{"formula": "alpha-As2Te3", "sg": "C2/m", "case": "Si on Te's site, on the 4i site with 3 As neighbours at a mean 2.82 Å", "xc": "r²SCAN+rVV10", "distance from the Si atom to its nearest neighbour, As (charge 0) [Å]": 2.42, "displacement of the Si atom from the lattice site (charge 0) [Å]": 0.91, "distance from the Si atom to its nearest neighbour, As (charge -2) [Å]": 2.41, "displacement of the Si atom from the lattice site (charge -2) [Å]": 0.20}